[r2SCAN+rVV10] MoC(10-10)/Ir(110) junction: interface separation energy = 5.64 J m⁻², shortest interfacial contact distance = 1.93 Å, Φ(MoC) − Φ(Ir) = 0.49 eV